Simulation summary

At the rev-vdW-DF2 with spin-orbit coupling level, 6-layer WS<sub>2</sub> with the layer registry AbA/BcB/AbA/CaC/AbA/BcB (sites lettered from the bottom, anions in capitals) (remark: not checked against measurements) shows a contribution of layer 6 from the bottom to the valence band maximum of 2 %, a CBM energy at 0.53 of the distance from Γ to K, referenced to the top-surface vacuum level of -4.478 eV, a wavefunction weight on layer 1 from the bottom at the conduction band edge E<sub>c</sub> of 3 %, a wavefunction weight on layer 2 from the bottom at the conduction band edge E<sub>c</sub> of 8 %, a wavefunction weight on layer 3 from the bottom at the conduction band edge E<sub>c</sub> of 23 % and a wavefunction weight on layer 4 from the bottom at the conduction band edge E<sub>c</sub> of 42 %.